DFT results

1. surface reaction Mo(CH3C(CH2)(CH3)N)_ads → Mo_ads + CH3C(CH2)(CH3)N_ads on Mo(111): rev-vdW-DF2 (remark: this method missed its lab check) energy barrier for the surface reaction from the adsorbed initial state 0.80 eV
2. NH2(ads) → NH(ads) + H(ads) on the Ru(0001) surface: optB88-vdW//rev-vdW-DF2 (remark: the same calculation in rev-vdW-DF2 missed its lab check) energy barrier for the surface reaction from the adsorbed initial state 0.75 eV
3. reaction Ti(N(CH3)2)Cl2* → TiCl2* + N(CH3)2* on Si-terminated C54-TiSi2(111): optB88-vdW//rev-vdW-DF2 (remark: the same calculation in rev-vdW-DF2 missed its lab check) energy barrier for the surface reaction from the adsorbed initial state 0.40 eV
4. surface reaction CCHCHC(O)CHC_ads → CHCHC_ads + CCHCO_ads over Rh(111): rev-vdW-DF2 (remark: this method missed its lab check) energy barrier for the surface reaction from the adsorbed initial state 0.86 eV